- wolframite-type scandium niobate (P2/c): r2SCAN with independent particles and HSE06's gap Abbe value 30.9, polarization anisotropy of the absorption onset 0.14 eV, ion-clamped dielectric constant within the independent-particle approximation (IPA) 4.65, maximum theoretical power conversion efficiency (PCE) of a solar absorber layer 500 nm thick 0.0 %, α at λ = 589 nm 0.00 per μm
- monoclinic Be1 Cs2 O2 (P21/c): r2SCAN+rVV10 with independent particles and HSE06's gap Abbe value 36.6, polarization anisotropy of the absorption onset 0.42 eV, ion-clamped dielectric constant within the independent-particle approximation (IPA) 3.10, maximum theoretical power conversion efficiency (PCE) of a solar absorber layer 500 nm thick 0.0 %, α at λ = 589 nm 0.00 per μm